GGA-PBEsol run on RbNbS3 [Cmc21, #36] finished: formation enthalpy = -1.1 eV atom⁻¹
r2SCAN meta-GGA run on Mg4ZnSTe3Se [P1, #1] finished: formation enthalpy = -1.1 eV atom⁻¹
r²SCAN+D3(BJ)-ATM run on BiNO4 [Aem2], sheet, 1 layer finished: formation enthalpy = -0.7 eV atom⁻¹
GGA-PBEsol run on V2WCr3 [Cmmm, #65] finished: formation enthalpy = -0.1 eV atom⁻¹
MS2 run on Pb2HgO2Cl2 [C2/m] (remark: doubtful: it includes the strain energy of another functional's geometry) finished: formation enthalpy = -1.1 eV atom⁻¹
GGA-PBEsol run on CsLuTe2 [P63/mmc, #194] finished: formation enthalpy = -1.3 eV atom⁻¹
GGA-PBEsol run on Cs2SnBrI3 [Immm, #71] finished: formation enthalpy = -1.3 eV atom⁻¹
r²SCAN+rVV10 run on τ-Co20Al3B6 finished: formation enthalpy = -0.2 eV atom⁻¹
PET-OMAD-S (machine-learned potential) run on Ti3Rh6Sn2Ge [Immm, #71] finished: formation enthalpy = -0.8 eV atom⁻¹
PET-OMat-S (machine-learned potential) run on V2MoS6 [C2/m] (remark: doubtful: it includes the strain energy of another functional's geometry) finished: formation enthalpy = -0.8 eV atom⁻¹
PBEsol+D3 run on RbKCdSi [Amm2, #38] finished: formation enthalpy = 0.0 eV atom⁻¹
r²SCAN+rVV10 run on Lu8O8H3F5 [R3m, #160] finished: formation enthalpy = -3.6 eV atom⁻¹
r2SCAN meta-GGA run on Hf4GaAsN2 [P-6m2] finished: formation enthalpy = -1.3 eV atom⁻¹
r2SCAN meta-GGA run on Ca2Ru3O10 [C2/m] finished: formation enthalpy = -1.6 eV atom⁻¹
GGA-PBEsol run on ZnCdHg2Te4 [P-42m, #111] finished: formation enthalpy = -0.3 eV atom⁻¹
optB88-vdW run on ZrTi3Mn2 [P4/mmm, #123] (remark: doubtful: it includes the strain energy of another functional's geometry) finished: formation enthalpy = -0.2 eV atom⁻¹
PBEsol+D3(BJ) run on CdSbO2F [P21/m, #11] (remark: doubtful: it includes the strain energy of another functional's geometry) finished: formation enthalpy = -1.6 eV atom⁻¹
TM run on K3YCl6 [R-3] finished: formation enthalpy = -2.2 eV atom⁻¹
HSE06 hybrid DFT run on CaLaAgTe3 [P21/m, #11] (remark: doubtful: it includes the strain energy of another functional's geometry) finished: formation enthalpy = -1.4 eV atom⁻¹
MACE-MPA-0 (machine-learned potential) run on MnPt7Ge2 [I4/mmm, #139] finished: formation enthalpy = -0.4 eV atom⁻¹
DFT-LDA run on triclinic TlSbS2 (remark: doubtful: it includes the strain energy of another functional's geometry) finished: formation enthalpy = -0.3 eV atom⁻¹
PET-OMat-S (machine-learned potential) run on Co4GaSe8 [F-43m] finished: formation enthalpy = -0.3 eV atom⁻¹
HSE06 hybrid DFT run on ScNiGa2 [Cmcm] finished: formation enthalpy = -0.7 eV atom⁻¹
PET-OMat-S+D3(BJ) (machine-learned potential) run on BaCdTiSe4 [P21/m, #11] finished: formation enthalpy = -1.1 eV atom⁻¹
PET-OMat-S (machine-learned potential) run on Ru5Co2 [R-3m, #166] finished: formation enthalpy = 0.2 eV atom⁻¹
r2SCAN meta-GGA run on Pb3STeSe [C2/m, #12] finished: formation enthalpy = -0.6 eV atom⁻¹
HSE06 hybrid DFT run on Au2CuAgGe8P8 [P2, #3] (remark: doubtful: it includes the strain energy of another functional's geometry) finished: formation enthalpy = 0.2 eV atom⁻¹
SevenNet-l3i5 (machine-learned potential) run on La10Co2InSn [I4/mmm] finished: formation enthalpy = -0.3 eV atom⁻¹
r2SCAN meta-GGA run on HfZr3Pd4Ge4 [Cm, #8] finished: formation enthalpy = -0.9 eV atom⁻¹
DFT-LDA run on In3Al3GaP2As5 [Cm, #8] (remark: doubtful: it includes the strain energy of another functional's geometry) finished: formation enthalpy = -0.3 eV atom⁻¹
PET-OMat-S (machine-learned potential) run on Sr3Bi2 [R-3, #148] finished: formation enthalpy = -0.9 eV atom⁻¹
r2SCAN meta-GGA run on WSnS2Te2 [Cm, #8] (remark: doubtful: it includes the strain energy of another functional's geometry) finished: formation enthalpy = -0.1 eV atom⁻¹